Computed values

AgZn3F8 (space group Cm) by DFT-r2SCAN => average Ag Bader charge 1.28 e, average Zn Bader charge 1.53 e, average F Bader charge -0.73 e
PdPt8In2 (space group Immm) by DFT-r2SCAN => average Pd Bader charge 0.16 e, average Pt Bader charge -0.29 e, average In Bader charge 1.08 e
CuSiF6·4H2O (space group P21/c) by r2SCAN+U+rVV10 => average Cu Bader charge 1.38 e, average H Bader charge 0.65 e, average Si Bader charge 3.41 e, average O Bader charge -1.21 e, average F Bader charge -0.86 e
CaYPt (space group P-62m) by DFT-r2SCAN => average Ca Bader charge 1.32 e, average Y Bader charge 1.43 e, average Pt Bader charge -2.75 e
Mn4B2S6O25 (space group P-3) by r2SCAN+U => average Mn Bader charge 1.65 e, average B Bader charge 2.47 e, average S Bader charge 4.12 e, average O Bader charge -1.45 e
Mg4Rh2In3 (space group C2/m) by DFT-r2SCAN => average Mg Bader charge 1.52 e, average Rh Bader charge -2.06 e, average In Bader charge -0.65 e
Ba2AgAuSb2 (space group P-6m2) by r2SCAN+rVV10 => average Ba Bader charge 1.34 e, average Ag Bader charge -0.34 e, average Au Bader charge -0.80 e, average Sb Bader charge -0.77 e
InSb3S6 (space group P21/m) by r2SCAN+rVV10 => average In Bader charge 1.35 e, average Sb Bader charge 1.27 e, average S Bader charge -0.86 e
BaMg2IrZn (space group P4/mmm) by DFT-r2SCAN => average Ba Bader charge 1.15 e, average Mg Bader charge 1.27 e, average Ir Bader charge -3.57 e, average Zn Bader charge -0.12 e
CsCe2NiS5 (space group Immm) by DFT-r2SCAN => average Cs Bader charge 0.80 e, average Ce Bader charge 1.94 e, average Ni Bader charge 0.86 e, average S Bader charge -1.11 e
Y2Ni3Al (space group P63/mmc) by DFT-r2SCAN => average Y Bader charge 1.47 e, average Ni Bader charge -1.24 e, average Al Bader charge 0.76 e
Sn3(AsO4)F3 (space group R3) by DFT-r2SCAN => average Sn Bader charge 1.53 e, average As Bader charge 2.83 e, average O Bader charge -1.26 e, average F Bader charge -0.80 e
PtVSe5 (space group Cmcm) by r2SCAN+rVV10 => average Pt Bader charge 0.09 e, average V Bader charge 1.43 e, average Se Bader charge -0.30 e
Ti4IrSb2 (space group I4/mcm) by DFT-r2SCAN => average Ti Bader charge 1.22 e, average Ir Bader charge -2.13 e, average Sb Bader charge -1.39 e
ScPd6Cu5 (space group Cmmm) by DFT-r2SCAN => average Sc Bader charge 1.64 e, average Pd Bader charge -0.42 e, average Cu Bader charge 0.18 e
Ba3V(BO3)3 (space group R-3) by r2SCAN+U => average Ba Bader charge 1.62 e, average V Bader charge 2.02 e, average B Bader charge 2.39 e, average O Bader charge -1.56 e